Computed values

A Ta atom (bonded to 6 N at 2.20 to 2.28 Å; 4.4 Å into the electrode from the electrode's outer plane) in a stack of metal-insulator-metal stack (amorphous HfO2, TaN(001) electrodes, O excess of 4.8 atoms/nm²) was studied in r2SCAN ΔSCF (remark: atoms' shifts narrowly missed their lab check; one small model of the interface; the stack has a lower, rebuilt form), where its Ta 4f BE shift vs. TaF5(g) (solid from EF, gas from E_vac) equals -11.88 eV and its XPS binding-energy shift of Ta 4f referenced to the average line in the electrode's interior equals -0.02 eV.